{"compound": "adsorbed HCOOH on CH3-terminated amorphous SiO2, with 4.1 CH3 per nm² bonded to surface Si", "system": "molecular adsorption, coverage 0.69 nm⁻²", "method": "r²SCAN+rVV10", "remark": "one small patch, and a learned potential made the glass; at best metastable, as a reacted form is lower in r2SCAN+rVV10", "deformation energy of the surface [eV]": 0.03, "deformation energy of the adsorbate [eV]": 0.02, "interaction energy of the deformed adsorbate and surface [eV]": -0.60, "nonlocal dispersion term of the adsorption energy [eV]": -0.27, "zero-point energy change on adsorption [eV]": 0.04, "highest harmonic wavenumber of the adsorbate [cm-1]": 3554}